{"formula": "ZnO (space group P63mc) with 2.08% Ce occupancy of the Zn sites (8.8×10²⁰ Ce atoms per cm³)", "case": "neutral dopant array, unrelaxed cell (undoped r2SCAN lattice), site symmetry m, SOC off", "xc": "DFT (r2SCAN)", "remark": "not checked against measurements; another form is close in energy, and other methods may prefer it; the relaxation didn't fully converge; one dopant per cell can't show mixed charge states", "number of free electrons per dopant atom": 1}
{"formula": "gaseous W(iPr-amd)(C3H7N)Cl3 (C3H7N has SMILES CC(C)[N-2])", "case": "from the P21/c polymorph, 8 formula units per primitive cell, treated with an ordered model of its disorder", "xc": "r2SCAN on an unrelaxed geometry taken from a crystal", "energy difference E(S = 1) minus E(S = 0) [kJ mol⁻¹]": 207}
{"formula": "amorphous phase of In-Ga-Zn-O with 3:1:1 cation stoichiometry", "case": "O atom (bonded to 2 In and 1 Ga; 3.82 Å from the defect) at interstitial H (charge -1; as H on metal; nearest metals Zn at 1.6 Å, In at 1.9 Å, In at 3.0 Å, In at 3.4 Å and In at 3.5 Å)", "xc": "LAK on r2SCAN geometries", "remark": "such values missed their lab check; a learned potential made the glass; usually not the lowest form at this charge", "C_Q(¹⁷O) [MHz]": 4.44}
{"formula": "amorphous In-Zn-O with In:Zn = 1:5", "case": "O atom (bonded to 1 In and 3 Zn at 2.01 to 2.13 Å), quenched structure 4, no defects", "xc": "r2SCAN with semicore states", "remark": "such values missed their lab check; a learned potential made the glass", "C_Q(¹⁷O) [MHz]": -3.50}
{"formula": "metathesis reaction NbI5 + TiCl4 → NbClI4 + TiCl3I in the gas phase", "xc": "PW6B95-D3(BJ)//ωB97X-D3(BJ)", "remark": "not checked against measurements", "298 K enthalpy of the transition structure for elementary step 2 of 2 on the singlet PES relative to infinitely separated reactants [kJ mol⁻¹]": -22.5}
{"formula": "CH3CH2OH on clean Ni(100)", "case": "molecular adsorbate, areal density 1.04 nm⁻²", "xc": "vdW-DF2", "length of the shortest adsorbate-to-surface O-Ni bond [Å]": 2.26}
{"formula": "CdTe", "case": "interstitial Ru atom, μ_i = μ_i(pure element) for every species", "xc": "r2SCAN+rVV10 with HSE06 band edges", "remark": "a lower state may be missing; not checked against measurements", "formation energy with the Fermi level at midgap [eV]": 3.15, "defect charge state q (E_F at midgap) [e]": 1}
{"formula": "amorphous phase of In-Ga-Zn-O with 3:2:1 cation stoichiometry", "case": "Zn atom (bonded to 4 O; 2.84 Å from the defect) at an O vacancy holding two H (charge +2; as one H on metal and a hydroxyl; the missing O was bonded to 2 In and 1 Ga; nearest metals In at 2.0 Å, In at 2.1 Å, Ga at 2.8 Å, Ga at 3.0 Å and Ga at 3.4 Å)", "xc": "HSE06 on r2SCAN geometries", "remark": "such values missed their lab check; a learned potential made the glass; the sign means little, as η is near 1", "⁶⁷Zn quadrupolar coupling constant C_Q [MHz]": 22.7}
{"formula": "NiAl", "sg": "Pm-3m", "case": "He trapped at a vacancy of Ni, He next to 8 Al and 6 Ni", "xc": "r2SCAN+rVV10 on rescaled r2SCAN geometries", "remark": "not checked against measurements", "vacancy trapping energy of interstitial helium neglecting zero-point energy (positive when trapping is favorable) [eV]": 3.11, "He–vacancy binding energy (relative to interstitial He, positive for attraction, with r2SCAN ZPE correction) [eV]": 3.11}
{"formula": "TiN(111) with NH adsorbed at 100% of the lattice positions that the next N atoms would occupy", "case": "Hf atom (bonded to 4 Cl, and to 2 N of the surface) of intact adsorbed HfCl4, adsorbed at an areal density of 1.08/nm²", "xc": "PBEsol ΔSCF on r2SCAN+rVV10 geometries", "remark": "not checked against measurements; an idealized termination; less sure for a transition metal in a compound", "work-function-corrected Hf 4f7/2 binding energy shift vs. Hf with 4 bonded Cl neighbours in HfCl4 vapour (Φ of the adsorbate-free surface added) [eV]": -5.10}
{"formula": "h-BN", "sg": "P63/mmc", "case": "complex formed by a B-on-N antisite and Al on the B site, at the measured lattice, charge -1, spin 1/2, about Cs symmetry, nucleus: B with 2 N at 1.46 Å and 1 B at 1.62 Å, 1.62 Å from the atom with the most spin, mean of 2 alike", "xc": "DD-PBE0 on HSE06 geometries", "isotropic ¹¹B hyperfine coupling constant [MHz]": -18.7, "dipolar hyperfine coupling T of ¹¹B (A∥ = a_iso + 2T) [MHz]": 4.39, "boron-11 quadrupole coupling constant (QCC) [MHz]": 4.34, "spin-up minus spin-down electron count in the atom's Voronoi cell [electrons]": 0.047}
{"formula": "hydroxylated m-HfO2(-111) slab with 2.3 singly coordinated and 2.3 bridge-bonded OH groups per nm² of surface", "case": "F atom (bonded to Ta; accepting an H bond from O; one of 3 alike) of intact adsorbed TaF5, adsorbed at an areal density of 0.76/nm²", "xc": "r2SCAN+rVV10", "remark": "partly dissociated, with a bond stretched by over 18%; a bond of the surface opens", "d(F–Ta) [Å]": 1.91, "length of the hydrogen bond accepted from oxygen, measured between H and the acceptor [Å]": 2.05, "perpendicular height above the outermost heavy atom of the adsorbate-free substrate [Å]": 1.7}